DFT results

Compound; Symmetry; System; Functional; Remark; Result
tetragonal ScMo2Al4(101) surface; I4/mmm, #139; t_film = 12.3 Å; HSE; doubtful: it includes the strain energy of another functional's geometry; surface energy per unit area 1.90 J/m^2
tetragonal MnPd2Ga; P4/mmm, #123; zinc substituting for palladium (ZnPd), 1-in-16 replacement; PBEsol+DMFT; -; "largest persistent d-electron local moment in the paramagnet 3.827 μ_B; maximum equal-time d-shell moment 3.923 μ_B"